DFT results

We ran r²SCAN on the (100) surface of FePt2Ni8 (space group C2/m) (12.3 Å film) and found that its average DOS within approximately ±0.2 eV of the Fermi level is 0.810 states/eV per atom, its electron spin polarization in an energy window around EF is -65.21 % and its largest on-site spin moment is 3.196 μB.

When LaPt2SnP(110) surface (space group No. 129) (6.7 Å slab) is calculated with r²SCAN (remark: doubtful), the average DOS within approximately ±0.2 eV of the Fermi level is 0.453 states/eV per atom.

We ran vdW-DF on Ru6Pt (space group C2/m) and found that its average DOS within approximately ±0.2 eV of the Fermi level is 1.019 states/eV per atom.

When SrPtCuAl5(010) surface (space group No. 44) (7.3 Å slab) is calculated with HSE (remark: doubtful), the average DOS within approximately ±0.2 eV of the Fermi level is 0.509 states/eV per atom.

We ran GGA-PBEsol on the (010) surface of VRh5 (space group Cmmm) (11.2 Å film) and found that its average DOS within approximately ±0.2 eV of the Fermi level is 1.026 states/eV per atom.

We ran GGA-PBEsol on B2 AlY(110) surface (10.1 Å slab) and found that its average DOS within approximately ±0.2 eV of the Fermi level is 0.593 states/eV per atom.

We ran r²SCAN on a slab cut parallel to the (110) plane of TiTe4 (thickness ≈ 14 Å, Se substituted for the outermost Te) and found that its average DOS within approximately ±0.2 eV of the Fermi level is 0.296 states/eV per atom.

When Cu8Al3(100) surface (space group No. 12) (4.0 Å slab) is calculated with r2SCAN+D3(BJ) (remark: doubtful), the average DOS within approximately ±0.2 eV of the Fermi level is 0.404 states/eV per atom.

When a slab cut parallel to the (0001) plane of Mg3La (thickness ≈ 8 Å, Cd substituted for the outermost La) is calculated with r²SCAN (remark: doubtful), the average DOS within approximately ±0.2 eV of the Fermi level is 0.560 states/eV per atom.

We ran GGA-PBEsol on LaIr2Al2(100) surface (space group No. 129) (8.5 Å slab) and found that its average DOS within approximately ±0.2 eV of the Fermi level is 0.566 states/eV per atom.

We ran r²SCAN on WZnAl2(100) surface (space group No. 119) (7.4 Å slab) and found that its average DOS within approximately ±0.2 eV of the Fermi level is 0.376 states/eV per atom.

We ran DFT-LDA on BaAuZn2Si (space group I4mm) and found that its average DOS within approximately ±0.2 eV of the Fermi level is 0.381 states/eV per atom.

We ran r2SCAN+rVV10 on RuNi4(110) surface (space group No. 87) (4.0 Å slab) and found that its average DOS within approximately ±0.2 eV of the Fermi level is 1.887 states/eV per atom.

We ran HSE on the (11-20) surface of Co2PtNiCu4 (space group P3m1) (3.8 Å film) and found that its average DOS within approximately ±0.2 eV of the Fermi level is 0.198 states/eV per atom, its electron spin polarization in an energy window around EF is 3.73 % and its largest on-site spin moment is 2.201 μB.

We ran rev-vdW-DF2 on a 2D sheet of TiAsS4 (space group No. 10) (layer count 2) and found that its average DOS within approximately ±0.2 eV of the Fermi level is 0.440 states/eV per atom.

When EuIrSn2(010) surface (space group No. 63) (5.5 Å slab) is calculated with r²SCAN, the average DOS within approximately ±0.2 eV of the Fermi level is 1.127 states/eV per atom, the electron spin polarization in an energy window around EF is 51.59 % and the largest on-site spin moment is 6.514 μB.

When PdNiSn4(010) surface (space group No. 14) (10.4 Å slab) is calculated with DFT-LDA, the average DOS within approximately ±0.2 eV of the Fermi level is 0.392 states/eV per atom.

When NbW2S4Te2 (space group No. 8) is calculated with HSEsol, the average DOS within approximately ±0.2 eV of the Fermi level is 0.265 states/eV per atom.

When HfZrTa2Si2 (space group No. 107) is calculated with GGA-PBEsol, the average DOS within approximately ±0.2 eV of the Fermi level is 0.484 states/eV per atom, the G_Hill is 67.07 GPa, the Young's modulus (Voigt–Reuss–Hill average) is 177.6 GPa, the elastic tensor component C11 is 213.2 GPa, the elastic tensor component C12 is 191.2 GPa and the elastic tensor component C13 is 89.14 GPa.

We ran r²SCAN on LaPd4In2 (space group I4/mmm) and found that its average DOS within approximately ±0.2 eV of the Fermi level is 0.435 states/eV per atom.

When W2IrPt (space group No. 123) is calculated with r²SCAN, the average DOS within approximately ±0.2 eV of the Fermi level is 0.545 states/eV per atom and the average vF is 5.162 10⁵ m/s.

When TiRh2Si (space group No. 139) is calculated with HSE, the average DOS within approximately ±0.2 eV of the Fermi level is 0.102 states/eV per atom.

When Fe5CoNi4(110) surface (space group No. 123) (7.0 Å slab) is calculated with r2SCAN+rVV10, the average DOS within approximately ±0.2 eV of the Fermi level is 0.898 states/eV per atom, the electron spin polarization in an energy window around EF is -62.23 % and the largest on-site spin moment is 3.235 μB.

We ran GGA-PBEsol on ZrNbRuC (space group No. 187) and found that its average DOS within approximately ±0.2 eV of the Fermi level is 0.607 states/eV per atom, its G_Hill is 84.78 GPa, its Young's modulus (Voigt–Reuss–Hill average) is 225.6 GPa, its elastic tensor component C11 is 360.5 GPa, its elastic tensor component C12 is 137.5 GPa and its elastic tensor component C13 is 150.5 GPa.